First-principles data

compound  symmetry  theory  result
MgAs4S8  P-1  rev-vdW-DF2  energy of formation -0.26 eV/atom
orthorhombic LaYMnRh₂  Pmmm  SevenNet-l3i5 (machine-learned potential)  volume 21.3 Å³/atom